Simulation summary

[ωB97M-V/SMD//B3LYP-D4] first transition state in the aqueous cleavage of the Sn-O bond of Sn(OH)3-OSn(OH)2CH3 (a cluster model of a tin-oxo resist) by HF with H3O⁺, 3 further explicit waters, etchant at 1 mol/L, its parts already together, a path on which the metal first binds the new group; at this point: Sn-F forms and H transfer: Wiberg index of the scissile Sn–O bond to the leaving group = 0.36, intrinsic atomic orbital partial charge on the central tin atom = 1.98 e, leaving O atom charge (IAO) = -0.83 e, Wiberg bond order (WBO) of the forming tin–fluorine bond = 0.04